compound & case & theory & remark & result \\
\hline
a-InGaZnO$_{4}$ (6.9 OH/nm²) & band of the bend of OH bonded to two Zn (mixed with the bend of OH bonded to Ga; the higher in wavenumber of 2 such; one mode per cell) at the reacting site before the step O-H* + O-SiH2(NHtBu)* → (O)2SiH2* + tBuNH2 (earlier: SiH2(NHtBu)2 binds at O-H and loses NHtBu as tBuNH2), 1.2 nm² surface cell & r2SCAN+rVV10 & not checked against measurements; one small patch, and a learned potential made the glass & integrated IR absorption intensity per cell, polarised along the surface normal 1.1 km/mol \\
In substituting for P near the interface between Al$_{2}$O$_{3}$ and In-terminated InP(001) & 1.1 Å into the InP from interface 2, the lower cation-terminated (001) face of InP against Al2O3, at a site bonded to 4 In & HSE06 & one site in one model; includes a wider rearrangement of the stack; this method missed its lab check; includes rebonding & vertical charge transition level above the InP VBM (charge -1 → 0) 0.81 eV; lattice relaxation energy following the vertical -1 → 0 transition 0.51 eV; ΔQ (0/-1) 12.8 amu^½ Å \\